Sn2SSe in Amm2 | r²SCAN+rVV10 | heat of formation: -0.49 eV atom⁻¹
GaAlAsSb in P3m1, trigonal | DFT (PBE) | heat of formation: -0.25 eV atom⁻¹
SnGeBi4Te8 in P-1, triclinic | SCAN (remark: doubtful: it includes the strain energy of another functional's geometry) | heat of formation: -0.13 eV atom⁻¹
Bi2Sb2SeTe5 in C2/m, sheet, 1 layer | PBE+D3(BJ) | heat of formation: -0.12 eV atom⁻¹
wurtzite ZnO in P63mc | DFT (PBE) (remark: doubtful: it includes the strain energy of another functional's geometry) | heat of formation: -1.42 eV atom⁻¹; vs expt.: formation enthalpy -348 kJ/mol (zincite, 298 K)
La-Pd-Cd-Pb compound La2Pd4CdPb in P-3m1, trigonal | PET-MAD-S 1.6 (machine-learned potential) | heat of formation: -0.75 eV atom⁻¹
CsRbAgInBr6 in F-43m, cubic | DFT (PBE) | heat of formation: -1.27 eV atom⁻¹
indium gallium aluminum nitride InGa4AlN6 in P3m1, trigonal | r2SCAN meta-GGA (remark: doubtful: it includes the strain energy of another functional's geometry) | heat of formation: -0.64 eV atom⁻¹